At the DFT (LDA) level, Sc2In2Al3N7 (Cm, #8) (remark: doubtful: it includes the strain energy of another functional's geometry) shows a formation energy of -1.42 eV/atom.
According to DFT-PBEsol, InAl4P4Sb (R3m, #160) has a formation energy of -0.37 eV/atom.